Simulation summary

Formula & Space group & Theory & net magnetic moment μ [μB/atom] \\
\hline
ZnGe3O7 & P-1 & DFT-r2SCAN & 0.00 \\
tetragonal Ti6TaZn3Ga18 & P4mm & DFT-r2SCAN & 0.00 \\
cubic CeTe3O8 & Ia-3 & DFT-r2SCAN & 0.00 \\
monoclinic Ga14TcSiN16 & Cm & DFT-r2SCAN & 0.00 \\
monoclinic B2SeS & Cm & DFT-HSE06 & 0.00 \\
tetragonal Ti6Sn2H & I4/mmm & DFT-r2SCAN & 0.00 \\
tetragonal ScMn2N & P4/nmm & DFT-r2SCAN & 0.01 \\
rhombohedral CdTa27WSi8N40 & R3m & DFT-r2SCAN & 0.00 \\